crystal  symmetry  functional  result
LaY3B24  Cmmm, orthorhombic  r²SCAN  mean Bader basin volume (La) 19.2 Å³; mean Bader basin volume (Y) 15.2 Å³; mean Bader basin volume (B) 8.8 Å³
Ti6Ga2C  P-62m, hexagonal  r²SCAN  mean Bader basin volume (Ti) 12.4 Å³; mean Bader basin volume (Ga) 22.0 Å³; mean Bader basin volume (C) 14.3 Å³
Sr10(AsO4)6S  P-3, trigonal  r²SCAN  mean Bader basin volume (Sr) 17.4 Å³; mean Bader basin volume (As) 7.7 Å³; mean Bader basin volume (O) 16.1 Å³; mean Bader basin volume (S) 37.0 Å³
K5O2I  Cmcm  r2SCAN+rVV10  mean Bader basin volume (K) 23.4 Å³; mean Bader basin volume (O) 24.4 Å³; mean Bader basin volume (I) 60.5 Å³
La2MoO5  I4/m, tetragonal  r2SCAN+U  mean Bader basin volume (La) 18.4 Å³; mean Bader basin volume (Mo) 13.0 Å³; mean Bader basin volume (O) 14.4 Å³
Ba6Bi3Sb  P2_1/c, monoclinic  r2SCAN+rVV10  mean Bader basin volume (Ba) 35.8 Å³; mean Bader basin volume (Bi) 71.1 Å³; mean Bader basin volume (Sb) 63.1 Å³
Ni2AuSn  Pmmn, orthorhombic  r²SCAN  mean Bader basin volume (Ni) 11.7 Å³; mean Bader basin volume (Au) 18.4 Å³; mean Bader basin volume (Sn) 16.0 Å³
SrPd6Ga12  R-3m, rhombohedral  r²SCAN  mean Bader basin volume (Sr) 20.1 Å³; mean Bader basin volume (Pd) 19.3 Å³; mean Bader basin volume (Ga) 16.0 Å³